With HLE17, we obtain for the (010) surface of Cd2HgO3 (Imm2) (16.2 Å film) an E_vac − E_VBM of 7.07 eV. With GGA-PBEsol, we obtain for the (11-20) surface plane of scandium copper selenide (ScCuSe2) (P3m1, trigonal) (slab thickness = 15.5 Å) a γ_surf of 0.59 J m⁻².